Task: estimate the r2SCAN result for LaCd₃InSe₅ [P3m1].
Answer: formation energy -1.05 eV atom⁻¹

Q: What does HSE06 give for Ag₃SbI₆ [R3]?
A: The calculated band gap Eg is 2.72 eV.

Task: estimate the r2SCAN result for the (001) face of Sr₂CuO₂Cl₂ [I4/mmm].
Answer: surface energy γ 0.13 J/m^2

Task: estimate the r2SCAN result for AgZn₃ [P6₃/mmc].
Answer: V/N 14.8 Å³ per atom